Calculated properties

CuPd2Sn in Fm-3m
functional: PBEsol+D3(BJ)-ATM
density of states N(E) averaged over approximately E_F ± 0.2 eV: 0.378 states/eV per atom
average v_F: 9.203 10⁵ m/s